Simulation summary

Compound	Symmetry	Case	Theory	Magnetic moment [μB/atom]
1T-VS2	P-3m1	on the lattice of VSe2	MS2	0.3
Sr2TiRuO6	I4/m	-	PBEsol	0.2